DFT results

tetragonal CuBe2GaS4 (No. 82) was studied in HSE, where its net magnetic moment μ equals 0.00 μ_B/atom.
Within HSE, monoclinic La3BiO6 (No. 11) is found to have a calculated minimum direct energy gap of 4.22 eV.
a (210)-oriented orthorhombic Al2CS surface (No. 33) was studied in r²SCAN, where its surface formation energy equals 1.49 J/m².
Within r²SCAN, the (213) surface of Nb5Ga2Sb (I4/mcm) is found to have a surface formation energy of 2.11 J/m².
Within PET-MAD, on structures that it relaxed and DFT didn't, a (10-14)-oriented rhombohedral HfTaC2 surface (No. 166) (remark: on (10−14), O next to Hf, H to C and Hf) is found to have a ΔE‡(H2O* dissociation, MLIP//MLIP) of 0.43 eV and an E_TS for H2O dissociation (relaxed and evaluated with an ML potential) of -0.34 eV.
a (110)-oriented tetragonal diindium trisulfide surface was studied in r²SCAN, where its surface formation energy equals 0.38 J/m².
Within r²SCAN, Ti4Zn3Ga (Pmmm) is found to have an average volume per atom of 15.4 Å3/atom.
RhAu8 (I4/mmm) was studied in r²SCAN+rVV10, where its rigidity modulus equals 20 GPa and its modulus of elasticity equals 58 GPa.